- short-circuited NbN(111)/wz-Al0.67Sc0.33N(0001)/NbN(111) heterostructure with each electrode terminated by its N plane, rock-salt NbN strained to fit a film 8 cation layers thick, ordered alloy with the less common cation in zigzag chains, sharp interfaces, single domain, polarized away from the interface in question: r2SCAN+rVV10 (remark: not checked against measurements; the electrode is strained by up to 5.0%; an electrode reconstructed) areal density of contacts from the film's Sc to the electrode's Nb 7.2 per nm², shortest length of contacts from the film's Sc to the electrode's Nb 3.18 Å, mean length of contacts from the film's Sc to the electrode's Nb 3.18 Å, areal density of contacts from the film's Al to the electrode's Nb 14.5 per nm², shortest length of contacts from the film's Al to the electrode's Nb 3.22 Å, mean length of contacts from the film's Al to the electrode's Nb 3.25 Å